First-principles data

Within DFT (r2SCAN), Y2TiNbSi2 in P-4m2 is found to have an atomic volume of 20.7 Å³/atom.
rhombohedral perovskite GaLaO3 (-3% [0001] uniaxial strain) was studied in hybrid DFT (HSE06), where its theoretical electronic band gap equals 5.50 eV. Experiment gives unstrained GaLaO3 (orthorhombic perovskite, Pnma) a band gap of 4.4 eV.
Within PET-OMAD-S (machine-learned potential), AgCuAl6 in Fm-3m is found to have an atomic volume of 15.4 Å³/atom.
In2Al2PSb3 in R3m (-1% biaxial strain in the (0001) plane) was studied in AM05, where its near-Fermi-level density of states (DOS, window half-width ≈ 0.2 eV) equals 0.048 states/eV per atom, its E_strain equals 1.824 meV/atom and its average of the two in-plane principal stresses (tension taken as positive) equals -1.079 GPa.